First-principles data

| formula | space group | system | method | result |
|---|---|---|---|---|
| Hf₃S₂Se₂Te₂ | #156 | - | r2SCAN+rVV10+SOC | N(E) within ~0.2 eV of EF 0.176 states/eV per atom |
| SrPd₂Ge₂ | #139 | - | DFT (PBEsol) | N(E) within ~0.2 eV of EF 0.549 states/eV per atom; Drude plasma energy ħω_p averaged over directions 5.423 eV; unscreened plasma energy in the basal plane 5.335 eV; intraband plasma energy for polarisation parallel to the c axis 5.596 eV; (ρλ)_avg over directions 10.79 10⁻¹⁶ Ω m²; resistivity–mean free path product in the basal plane 10.41 10⁻¹⁶ Ω m² |
| In₂Ga₃As₃Bi₂ | #160 | at the lattice parameters of In₂Ga₃As₃Sb₂ | DFT (r2SCAN) | N(E) within ~0.2 eV of EF 0.086 states/eV per atom |
| TiNbVW | #216 | +0.75% equibiaxial strain in (001) | optB88-vdW | N(E) within ~0.2 eV of EF 1.713 states/eV per atom; ⟨vF⟩ 3.734 10⁵ m/s; strain energy Es 1.658 meV/atom; mean in-plane stress (negative in compression) 1.856 GPa |